La3ZnAl3Si2 [P-62m, #189]
functional: DFT-PBEsol
remark: without LO-TO splitting
maximum zone-center phonon frequency (no LO-TO splitting): 275 1/cm

Cd3Hg2Se2Te3 [R3m, #160]
functional: DFT-r2SCAN
E_f: -0.5 eV per atom

Sc2AlN3 [Immm, #71], -1% uniaxial deformation along [001]
functional: DFT-PBEsol
average volume per atom: 10 Å^3/atom

Mo4Ir3Rh [I4/mmm]
functional: DFT-HSE06
density of states within about 0.4 eV of the Fermi energy: 0.408 states/eV per atom
ω_max(Γ) of the simulation cell: 215.4 1/cm
formation energy referenced to the P4/mmm phases of MoIr and MoRh: -3.861 meV/atom